DFT results

r2SCAN ΔSCF on r2SCAN+rVV10 geometries gives a surface Co atom (bonded to 9 Co, and to O of the adsorbate; level with the adsorbate-free surface's top heavy atom; one of 3 alike) beside the adsorbed product of the step MoOCl4 → MoOCl3* + Cl* on adsorbate-free Co(0001) (coverage 1.19 per nm²) (remark: its lab check passed, but had no case like this; the product may have lower forms; about the mean of a spin-split line) a core-level Co 2p3/2 binding-energy shift (relative to the substrate's own line) of -0.06 eV, an initial-state part of the Co 2p3/2 shift (relative to the substrate's own line) of -0.07 eV and a final-state (screening) part of the Co 2p3/2 shift (relative to the substrate's own line) of 0.01 eV.
r2SCAN ΔSCF on r2SCAN+rVV10 geometries gives a surface Co atom (bonded to 7 Si, and to Al of the adsorbate; 0.6 Å below the adsorbate-free surface's top heavy atom) beside intact adsorbed AlCl3 on clean Si-Co-Si trilayer-terminated CoSi$_{2}$(111) (coverage 0.91 per nm²) (remark: its lab check passed, but had no case like this) a core-level Co 2p3/2 binding-energy shift (relative to the substrate's own line) of 0.20 eV, an initial-state part of the Co 2p3/2 shift (relative to the substrate's own line) of 0.24 eV and a final-state (screening) part of the Co 2p3/2 shift (relative to the substrate's own line) of -0.04 eV.